## RuSc5 (space group C2/m)
r2SCAN results
compression modulus: 67 GPa

## SnK2Br4 (space group P2_12_12)
r²SCAN+rVV10 results
compression modulus: 16 GPa

## ZrAs2O7 (space group C2/c)
r2SCAN results
compression modulus: 81 GPa

## antiperovskite InCe3C
r2SCAN results
compression modulus: 57 GPa

## AlZnAu6Ba2 (space group R-3m)
r2SCAN results
compression modulus: 69 GPa

## Sr2Pa(SH)S4 (space group Cmc21)
r2SCAN results
compression modulus: 40 GPa

## BiZnCa2Sb (space group Pmmn)
r²SCAN+rVV10 results
compression modulus: 42 GPa

## ZnRh6V (space group P4/mmm)
r2SCAN results
compression modulus: 249 GPa

## BaAgAs (space group P63/mmc)
r²SCAN+rVV10 results
compression modulus: 53 GPa

## Sr3Ba3Sb4As2 (space group P-62m)
r²SCAN+rVV10 results
compression modulus: 36 GPa

## Y2Ni3IrAs4 (space group P-4m2)
r2SCAN results
compression modulus: 142 GPa

## Zn10Cu2Sc (space group Fmmm)
r2SCAN results
compression modulus: 105 GPa

## Mo6W (space group I4/mmm)
r2SCAN results
compression modulus: 280 GPa

## MoSeS (space group P-3m1)
r²SCAN+rVV10 results
compression modulus: 51 GPa

## V5Si3N (space group P63/mcm)
r2SCAN results
compression modulus: 216 GPa

## Ti2VCo3 (space group P-3m1)
r2SCAN results
compression modulus: 173 GPa